First-principles data

An H atom (neighbours Ga at 1.62 Å (which has 3 O), In at 2.11 Å (5 O); nearest O at 2.73 and 2.77 Å) at an O vacancy holding two H (charge +2; as one H on metal and a hydroxyl; the missing O was bonded to 3 In and 1 Ga; nearest metals Ga at 1.9 Å, In at 2.3 Å, In at 2.4 Å, In at 2.6 Å and In at 3.5 Å) in low-density non-crystalline InGaZnO4 (mass density 5.53 g/cm³) was studied in LAK on r2SCAN geometries (remark: such values missed their lab check, which had only other elements; a learned potential made the glass; includes a lasting rearrangement of the glass), where its ²H quadrupolar coupling constant (C_Q) equals 0.068 MHz and its asymmetry parameter of the nuclear quadrupole interaction equals 0.25.
Within DFT-r2SCAN, an H atom (of a hydroxyl; nearest O at 0.977 and 1.73 Å; its O has Ga at 1.88 Å (which has 4 O), Ga at 2.08 Å (5 O)) at interstitial H (charge +1; as a hydroxyl; nearest metals Ga at 2.4 Å, Ga at 2.5 Å, Ga at 2.5 Å, Ga at 2.7 Å and Ga at 2.8 Å) in amorphous Ga2O3 (remark: such values missed their lab check, which had only other elements; a learned potential made the glass) is found to have a ²H quadrupolar coupling constant (C_Q) of 0.245 MHz and an asymmetry parameter of the nuclear quadrupole interaction of 0.07.